crystal  symmetry  system  functional  remark  activation energy for diffusion including vacancy formation in the nickel-rich limit [eV]  activation energy for diffusion including vacancy formation in the silicon-rich limit [eV]
nickel silicide (Ni₃Si)  Pm-3m  vacancy-assisted Al migration, Ni sublattice, paired with V_Ni, rich limits at the elemental references or the onset of spontaneous vacancy formation, other compounds not considered  optB86b-vdW on r2SCAN geometries  the same calculation in r2SCAN missed its lab check; an upper bound; diffusion in real samples may be far faster  2.42  1.81